We ran r2SCAN meta-GGA on orthorhombic Rh2Al (Pnma) and found that its N(E_F) is 0.57 per eV per atom.